According to optB86b-vdW, a WSSe homobilayer with atomic sequence S-W-Se-Se-W-S from the bottom, stacked midway between AbA BcB and AbA CaC (under 8 GPa of vertical compressive stress, atomic planes lettered upward, capitals mark anions) (remark: not checked against measurements; sensitive to the choice of valence shells) has a stacking energy (enthalpy) relative to AbA BcB of 59.82 meV per unit cell and a spacing of the atomic planes bounding the van der Waals gap of 2.820 Å.